{"formula": "ruthenium cluster (n = 6) on a bare MgO(100) substrate", "case": "adsorption only, no surface reaction", "xc": "HSE06+D3(BJ)//r2SCAN+rVV10", "remark": "the same calculation in r2SCAN+rVV10 missed its lab check; the program warned about an electronic state; the flat form isn't level", "energy of the heaped or upright form less the flat-lying form [eV]": -1.85}
{"formula": "interstitial O in amorphous In-Ga-Zn oxide (In:Ga:Zn = 2:1:2)", "case": "at a site where it rests at charge 0 as a peroxide ion, with O bonded to Zn at 1.94 Å, Zn at 1.95 Å, and O bonded to Ga at 1.90 Å, Zn at 2.10 Å, Fermi level at the conduction band minimum, against ½O2", "xc": "DFT-HSE06", "remark": "a learned potential made the glass; not checked against measurements, and a related check on crystals missed; a single hole may be bound too weakly; one site in one model", "energy of formation for charge state -1 [eV]": 0.72}
{"formula": "a-InGaZnO4", "case": "O atom (bonded to 1 In, 1 Ga and 1 Zn; 2.71 Å from the defect) at interstitial H (charge +1; as a hydroxyl; nearest metals Zn at 2.5 Å, Ga at 2.5 Å, In at 2.6 Å, Zn at 2.6 Å and In at 2.9 Å)", "xc": "LAK on r2SCAN geometries", "remark": "such values missed their lab check; a learned potential made the glass; includes a lasting rearrangement of the glass", "C_Q (e²qQ/h) of ¹⁷O [MHz]": 4.08}
{"formula": "the reaction PH3* → PH2* + H* on Mo/N-terminated β-Mo2N(001)", "xc": "optB88-vdW//rev-vdW-DF2", "remark": "not checked against measurements", "reaction energy for separately adsorbed reactants and products [eV]": -0.83}
{"formula": "gas-phase reaction Bi(NEtMe)3 → Bi(NEtMe)2 + NEtMe", "xc": "a collision-limit estimate on PBE0-D3(BJ)", "remark": "not checked against measurements", "log10 of the upper limit to the high-pressure-limit rate constant (s⁻¹) at 200 °C": 0.9, "log10 of the upper limit to the high-pressure-limit rate constant (s⁻¹) at 300 °C": 4.3, "log10 of the upper limit to the high-pressure-limit rate constant (s⁻¹) at 400 °C": 6.7}
{"formula": "gaseous BMe2(NCO)", "case": "name: (isocyanato)dimethylborane", "xc": "binary-encounter-Bethe (BEB) theory on Hartree-Fock orbitals with an ωB97M-V threshold", "remark": "not checked against measurements", "total electron-impact ionization cross section at 100 eV [Å²]": 11.2, "total electron-impact ionization cross section at 200 eV [Å²]": 9.17, "total electron-impact ionization cross section at 500 eV [Å²]": 5.51, "total electron-impact ionization cross section at 1000 eV [Å²]": 3.37}
{"formula": "oxygen vacancy after N addition in the near-interface region of Al2O3 (amorphous) on In2O3(001) (bixbyite)", "case": "a-Al2O3 side of interface 1, d = 5.2 Å", "xc": "DFT-HSE06", "remark": "one site in one model; a metastable level; includes a wider rearrangement of the stack; this method missed its lab check", "(+1/0) charge-transition level measured from the valence-band top of bixbyite In2O3 [eV]": 1.99}
{"formula": "AlN(0001)-(2×2):H with N adatoms", "case": "reaction Mg(C5H5)2(g) + H* → MgC5H5* + C5H6(g) (exchange with a surface group; the molecule's C atom bonds to the surface group's H atom, and the rest of the molecule stays on the surface) at a surface N adatom, A = 1.00 nm² per surface cell", "xc": "ωB97M-V//r2SCAN+rVV10", "remark": "not checked against measurements", "ΔE_rxn from the separated reactants to the separated products [eV]": 0.51, "pre-desorption reaction energy, from separated reactants to adsorbed products [eV]": -0.26, "E_des (product) [eV]": 0.76}
{"formula": "gas-phase dissociation AlMe(O2CH)⁺ → Al(O2CH) + CH3⁺", "xc": "ωB97M-V//ωB97X-D3(BJ)", "remark": "not checked against measurements", "E_diss at 0 K [eV]": 5.28}
{"formula": "clean C54-TiSi2(001)", "case": "reaction Hf(NMe2)4 → Hf(NMe2)3* + NMe2* (Hf(NMe2)4 = tetrakis(dimethylamido)hafnium) at a full inhibitor layer of (dimethylamino)trimethylsilane (bound by SiMe3(NMe2) → SiC3H9* + C2H6N*; 1.3 per nm²), less one molecule per cell,, 10 Pa gas pressure, 1.57 nm² cell", "xc": "transition-state theory on r2SCAN+rVV10", "remark": "not checked against measurements; the slab has a lower form; with estimated vibrations", "Arrhenius activation energy of the surface reaction starting from the adsorbed state at 250 °C [eV]": 0.29, "base-10 logarithm of the Arrhenius A factor for reaction from the adsorbed precursor state in s⁻¹ at 250 °C": 13.1, "log10 of the forward rate constant from the adsorbed state (s⁻¹) at 250 °C": 10.3, "log k_b (base 10, backward reaction, s⁻¹) at 250 °C": 8.4, "log10 of the one-way (forward) rate per site in s⁻¹ at 250 °C, with no reverse reaction": 4.1}
{"formula": "SiH3SiH dissociation into SiH3 and SiH on the Si-terminated (011) surface of IrSi (lattice axes b < a < c)", "xc": "RPBE//rev-vdW-DF2", "remark": "not checked against measurements", "reaction energy for separately adsorbed reactants and products [eV]": -0.86}
{"formula": "reaction Al(C2H5)* → Al* + C2H5* on Al/Sc-terminated Al3Sc(111) precovered with 13.8 Al per nm²", "case": "in-plane cell area 1.16 nm²", "xc": "r2SCAN+rVV10//rev-vdW-DF2", "remark": "this method puts whole depositions too far uphill", "reaction energy for separately adsorbed reactants and products [eV]": 0.37}